DFT results

| compound | symmetry | theory | remark | mixing enthalpy with respect to Cmmm Ti2VSi2Ge and Cmmm Hf2VSi2Ge [meV atom⁻¹] |
|---|---|---|---|---|
| HfTi3V2Si4Ge2 | Pmm2 | LDA | doubtful: it includes the strain energy of another functional's geometry | 8.207 |
| HfTiVSi2Ge | Pmmn | optB86b-vdW | doubtful: it includes the strain energy of another functional's geometry | 8.913 |